With HSE06@PBE, we obtain for InAl2BN4 [Cm] a calculated bandgap energy of 3.28 eV.
With DFT (r2SCAN), we obtain for Ba2FePbO6 [Fm-3m, No. 225] (at 6 GPa) (remark: not the ground state) a calculated bandgap energy of 0.00 eV.